DFT results

When the initial uptake of HfI4 after the inhibitor aniline (100 Pa; a full layer wherever it stays) on bare W(110) versus amorphous SiO2 with 4.1 OH per nm² (precursor at 10 Pa) is calculated with transition-state theory on optB88-vdW//r²SCAN+rVV10 (no better than guessing on published processes) (remark: r2SCAN+rVV10 missed its lab check on sticking probabilities; first steps on ideal surfaces, not a film's selectivity; one patch of a glass that a learned potential made; the reference surface relaxed to a lower form; the slab has a lower form; this approach missed its lab check on selectivity; uptake on W(110) may be too high), the log10 of the relative uptake rate on W(110) versus SiO₂ at 150 °C is 0.0, the log10 of the relative uptake rate on W(110) versus SiO₂ at 250 °C is 0.0 and the log10 of the relative uptake rate on W(110) versus SiO₂ at 350 °C is 0.0.